First-principles data

- m-HfO₂, tantalum on the hafnium site neighboring zirconium on the hafnium site, spin-1/2 center with charge 0 and roughly C1 symmetry: r2SCAN on HSE06 geometries summed spin population Σρ(Hf) 0.08 electrons, summed spin population Σρ(O) 0.26 electrons, summed spin population Σρ(Ta) 0.64 electrons, summed spin population Σρ(Zr) 0.03 electrons